First-principles data

Crystal  Space group  System  Functional  Remark  Result  lab value
CuCo$_2$Se$_3$ (copper cobalt selenide)  C2/m  -  r2SCAN+rVV10  the magnetic order is undecided  largest atom-resolved magnetic moment 2.02 μ_B; μ$_{0M}$ 0.18 T; modulus of the electron spin polarization P(E$_F$) 16 %  -
Ca$_2$CuSnGeAs  R3m  species: H2 H2O O2  DFT (r2SCAN)  -  energy release (−ΔE) on reactive uptake of H$_2$ 0.67 eV per molecule; relative mass taken up as H$_2$ in the first step 0.07 %; energy release (−ΔE) on reactive uptake of H$_2$O 2.77 eV per molecule; relative mass taken up as H$_2$O in the first step 1.3 %; energy release (−ΔE) on reactive uptake of O$_2$ 10.03 eV per molecule; relative mass taken up as O$_2$ in the first step 1.3 %  -
Al2SiO5  Pbam  -  DFT (r2SCAN)  -  shear elastic modulus 123 GPa; E-modulus 307 GPa  Al2SiO5 (sillimanite, Pnma): shear modulus = 91.5 GPa (single crystal, 298 K, isotropic average), Young's modulus = 235.9 GPa
BaCr5Fe3  P-3m1  -  DFT (r2SCAN)  -  heat of formation 0.10 eV atom⁻¹  -